Simulation summary

With a switching path (energies and Berry phases in r2SCAN+rVV10), we obtain for Rb6HgS4 [P6_3mc] an intrinsic ferroelectric switching field Esw of 133.0 MV/cm. Calculations on Li3Cu2In5O10 [R3m] with r2SCAN yield a density ρ of 5.83 g/cc, an energy relative to competing phases of 34 meV/atom and an energy of cohesion of 4.32 eV/atom. With r2SCAN, of the electrons alone, at long wavelengths, we obtain for Sr2ZnAs2 [Pmmn] a linear birefringence of 0.370 and an index of refraction of 3.020. Calculations on CaRuGe [P4/nmm] with r2SCAN+rVV10 yield an atomic volume of 20.4 Å³/atom.